compound	case	method	remark	⁷¹Ga C_Q [MHz]	asymmetry parameter of the nuclear quadrupole interaction
non-crystalline InGaZnO$_4$ formed by cooling at 270 kelvin per picosecond	Ga atom (bonded to 4 O; 3.38 Å from the defect) at an O vacancy holding one H (charge +1; as H on metal; the missing O was bonded to 1 Ga and 3 Zn; nearest metals Ga at 1.8 Å, Zn at 2.1 Å, Zn at 2.3 Å, Zn at 2.8 Å and Zn at 2.9 Å)	r2SCAN	such values missed their lab check; a learned potential made the glass	-14.7	0.89